{"compound": "B2 RuAl", "space_group": "Pm-3m", "system": "V substituting for Ru, 1 in 16", "method": "r2SCAN+SOC", "density of states within about 0.4 eV of the Fermi energy [states/eV per atom]": 0.615}
{"compound": "Ag1 Au5", "space_group": "P4/mmm, #123", "system": "Mg on the Ag site, 1 of 4 replaced", "method": "LDA", "density of states within about 0.4 eV of the Fermi energy [states/eV per atom]": 0.284}
{"compound": "Fe2 Nb1 O9 Sr3", "space_group": "P-3m1, #164", "system": "neutral O self-interstitial, supercell of 45 atoms", "method": "r²SCAN", "density of states within about 0.4 eV of the Fermi energy [states/eV per atom]": 0.175, "spin polarization ratio near the Fermi energy [%]": 8.65, "net spin magnetic moment per cell [Bohr magnetons]": 26.63, "highest spin moment of any atom [Bohr magnetons]": 3.733}
{"compound": "Cd6S5Se", "space_group": "R3", "method": "HSE", "calculated largest gap near EF [eV]": 2.063, "calculated HOMO-LUMO energy gap ΔEHL [eV]": 2.063}
{"compound": "ordered In0.75Al0.25As", "space_group": "I-42m, #121", "method": "HSE", "calculated largest gap near EF [eV]": 1.050, "calculated HOMO-LUMO energy gap ΔEHL [eV]": 1.050}
{"compound": "Al6 Co1 Rh2 Ru3", "space_group": "Cmmm, #65", "method": "HSE", "density of states within about 0.4 eV of the Fermi energy [states/eV per atom]": 0.276}
{"compound": "BaIrAl2In2", "space_group": "Pmc21", "method": "LDA", "remark": "doubtful: it includes the strain energy of another functional's geometry", "E_mix (ref. BaIrIn4 and BaIrAl4, both Pmma) [meV per atom]": 62.34}
{"compound": "Ag1 La1 O1 Se1", "space_group": "P4/nmm, #129", "method": "r2SCAN+D4", "formation energy per atom [eV/atom]": -2.25}